Compound & Space group & Case & Method & Remark & Result \\
\hline
Si(100)-(2×1):H,OH with one of each on every dimer and all OH along the same edge of the row & - & C atom (in a molecule with no bond to the surface; bonded to H, O and C) of intact adsorbed benzaldehyde, surface concentration Γ = 0.85 nm⁻² & r2SCAN+rVV10 & the surface is metastable, as it has a lower form; at best metastable, as a reacted form is lower & length of the C–H bond 1.10 Å; length of the C–O bond 1.23 Å; interatomic distance between bonded C atoms 1.45 Å; Δz above the uppermost heavy atom of the adsorbate-free surface 1.5 Å \\
unpassivated MgO(100) surface & - & ligand transfer O* + POCl3 → O-POCl2* + Cl*, which hands Cl to a top Mg atom (originally bonded to 5 O), cell area 1.41 nm² & RPBE//r2SCAN+rVV10 & not checked against measurements; a surface atom is also pulled from its site & adsorption energy of the unreacted molecule (negative = exothermic) -0.05 eV \\
CH3CH2I* → C2H5* + I* on Ir(111) precovered with 4.8 I/nm² & - & A = 1.03 nm² & RPBE//rev-vdW-DF2 & further bonds break past the saddle & E_TS − E(separately adsorbed products) 0.82 eV; transition-state destabilisation relative to the clean surface, both energies referenced to the gas (positive = less stable) 1.08 eV \\
O vacancy with added F near the Al2O3/Ga-terminated GaAs(001) interface & - & 0.1 Å into the amorphous Al2O3 from interface 1, the upper cation-terminated (001) face of GaAs against Al2O3 & HISS & one site in one model; shallow levels aren't counted & stable charge state q at E_F = E_V (GaAs) 1 e; equilibrium charge state with E_F at the conduction band edge of GaAs -1 e \\
hexagonal lanthanum oxide & - & Al-Al pair (Al_La–Al_La), charge +1, spin 1/2, about C1 symmetry, nucleus: La with 7 O at 2.35 to 2.81 Å, 2.81 Å from the atom with the most spin, mean of 2 alike & r2SCAN on HSE06 geometries & the isotropic part lacks core polarization & A_iso(¹³⁹La) -12.2 MHz; axial component T of the ¹³⁹La A-tensor (A∥ = a_iso + 2T) -1.19 MHz \\
CoCp(CO)2 adsorbed on Si-terminated CoSi2(111) precovered with 2.0 (Cp) per nm² & - & A = 1.49 nm² & rev-vdW-DF2 & the search may have missed a lower arrangement of the layer & q_Bader(ads) -0.40 e; work function change upon adsorption, ΔΦ -0.21 eV; maximum harmonic vibrational wavenumber of the adsorbate 3160 1/cm \\
the gas-phase protolysis Ni(CH2CHCH2)Cp + (CH3)2NNH2 → Ni(CH3N(CH3)NH)Cp + CH3CHCH2 & - & - & ωB97X-D3(BJ) & - & distance between the newly bonded Ni and N atoms in the first product 1.86 Å; Mayer bond order between the newly bonded Ni and N atoms in the first product 1.39; Hirshfeld charge of Ni in the first product 0.09 e; interatomic distance R(H-C) of the newly created bond in the second product 1.10 Å; Mayer bond order (MBO) of the newly formed H–C bond in the second product 0.96 \\
wet-etch reaction in which aqueous HF2⁻ breaks the Si-Si bond of silicon modeled as a Si(SiH3)(OH)2-SiH3 cluster & - & with 1 more explicit water and 1 M etchant, adduct-forming associative path & ωB97M-V/C-PCM//B3LYP-D4 & this method missed its lab check; with so few waters the barrier may be far off & ΔG‡ at 25 °C (maximum rise in G from the reactants or any prior minimum) 47.8 kJ mol⁻¹; log10 of the pseudo-first-order Eyring rate constant per bond in s⁻¹ at 25 °C and 1 mol/L etchant 4.4 \\
RhCl(CO)2 adsorbed on Rh(211) precovered with 11.2 H per nm² & - & 1.07 nm² cell & rev-vdW-DF2 & this method missed its lab check on clean surfaces; an adsorbed state may be short-lived; it may split as it lands & weakening of adsorption relative to the clean surface (positive if weaker) 0.60 eV \\
an O vacancy near the interface of Al-doped HfO2/SiO2 on Si(001) & - & 2.3 Å into the amorphous SiO2 from interface 2, the first interface of SiO2 with HfO2, total charge 0, reaction: Si-Si + H2 → Si-H + H-Si & r2SCAN meta-GGA & one path at one site in one model; not checked against measurements & forward reaction barrier 1.82 eV; barrier height for the reverse reaction 2.74 eV; energy change of the reaction (products minus reactants) -0.91 eV \\
third transition state in the aqueous cleavage of the Si-O bond of Si(C6H5)(OH)2-OSiH3 (a cluster model of a low-k film or a silane's monolayer) by water & - & 3 further explicit waters, in pure water, associative path; at this point: Si-O breaks and H transfer & ωB97M-V/SMD//B3LYP-D4 & - & Wiberg index of the scissile Si–O bond to the leaving group 0.40; IAO-derived charge of the silicon center 1.77 e; IAO atomic charge on the departing O atom -0.93 e \\
adsorbate-free Mo (110) facet & - & Si atom (bonded to 2 H and 2 N, and to 4 Mo of the surface) of intact adsorbed SiH2(NEt2)2, surface concentration Γ = 0.65 nm⁻² & PBEsol ΔSCF on r2SCAN+rVV10 geometries & its lab check passed, but had no case like this; at best metastable, as a reacted form is lower & Si 2p3/2 binding energy (referenced to the Fermi level, calibrated to one measured line) 100.67 eV \\
adsorbed Fe monomer on ML 1T-HfS2 & - & prior to any reaction with the substrate & HSE06+D3(BJ)//r2SCAN+rVV10 & the same calculation in r2SCAN+rVV10 missed its lab check & adatom binding energy E_b, free-atom reference (positive = bound) 2.63 eV \\
quartz (silica) & No. 154 & S-Sn pair (S_O–Sn_Si), spin state with total moment 1 μB for defect charge +3 and 0 μB for defect charge +2, metastable form of the defect at charge +2 & DD-r2SCAN & it has rearranged away from the named sites; one charge is never the lowest (negative U); an unsure charge correction; such values missed their lab check & PL band width W(0 K) for electron capture by the +3 state 0.60 eV; photoluminescence linewidth at 0 K for recombination of a valence-band hole with the defect in charge state +2 0.61 eV \\
magnesium fluoride & No. 136 & rutile-type, tension parallel to [001] (other stress components fully relaxed) & GGA-PBEsol & past the first instability in r2SCAN & Cauchy stress at 20% tensile strain 20.0 GPa; Cauchy stress at 22.5% tensile strain 20.9 GPa; Cauchy stress at 25% tensile strain 21.6 GPa; Cauchy stress at 27.5% tensile strain 22.0 GPa; Cauchy stress at 30% tensile strain 22.3 GPa; Cauchy stress at 32.5% tensile strain 22.3 GPa \\
a-Ga-Zn-O (cation ratio Ga:Zn = 1:1) & - & O atom (bonded to 1 Ga and 3 Zn at 1.84 to 2.24 Å), pristine, quenched model 4 & LAK on r2SCAN geometries & such values missed their lab check; a learned potential made the glass; the sign means little, as η is near 1 & nuclear quadrupole coupling constant C_Q of ¹⁷O 3.13 MHz \\